Calculated properties

N1 S1 Y2 in R3̄m, (101̄4) facet, outermost layer Y, subsurface NS by r²SCAN -> E_vac − EF 2.03 eV
wolframite nickel(II) tungstate, (010) facet, outermost layer 2 O, subsurface Ni by r2SCAN+U -> theoretical energy gap at the surface 2.96 eV
WS2, N migration by the interstitial mechanism, bulk 2H, charge 0, unpaired electrons: 1 by HSE06 (remark: this method missed its lab check) -> migration barrier in the (0 0 1) plane 2.76 eV
Nb₃Si₁.₅Ga₀.₅ in P4/mbm, random substitutional alloy by r²SCAN -> formation energy -0.66 eV atom⁻¹
CaNi2Al8 in Pbam, (110) surface, ending in 2 Al (out of 3 Al) over Al by r²SCAN -> E_vac − EF 3.97 eV
Ag1 Bi4 F13 in I4̄, V_F, 8g (0.07, 0.36, 0.89) by r2SCAN with HSE06 band edges (remark: further charges may be stable) -> ε(1+/1-) − Ev 3.78 eV, Ec − ε(1+/1-) 1.88 eV
La4 O8 Si1 in Pnma, V_O, Wyckoff 8d, x = 0.0, y = 0.51, z = 0.26 by DD-RSH-CAM -> ε(2+/1+) − Ev 4.84 eV, Ec − ε(2+/1+) 2.22 eV, ε(1+/0) − Ev 5.63 eV, Ec − ε(1+/0) 1.43 eV, ε(0/1-) − Ev 6.03 eV, Ec − ε(0/1-) 1.03 eV
Ba1 O7 Si2 Zr1 in P2₁/c, (100) facet, outermost layer O, subsurface O and Si by r²SCAN -> displacement of surface oxygen atoms away from the middle of the slab -0.11 Å